Computed values

At the r2SCAN+rVV10 level, a vacuum-separated Hf0.5Zr0.5O2 (111) slab containing 10 cation planes and constructed from the non-centrosymmetric orthorhombic structure (space group Pca2_1) (spontaneous polarization along c, Hf/Zr/Hf/Zr plane sequence, 1 OH⁻/45 Å² added to the + face, 1 H⁺/45 Å² to the − face) (remark: not checked against measurements) shows a spacing between cation layers 1 and 2 (counted from the polarization's positive face) of 2.960 Å, a spacing between cation layers 2 and 3 (counted from the polarization's positive face) of 2.942 Å, a spacing between cation layers 3 and 4 (counted from the polarization's positive face) of 2.947 Å, a spacing between cation layers 4 and 5 (counted from the polarization's positive face) of 2.948 Å, a spacing between cation layers 5 and 6 (counted from the polarization's positive face) of 2.947 Å and a spacing between cation layers 6 and 7 (counted from the polarization's positive face) of 2.948 Å.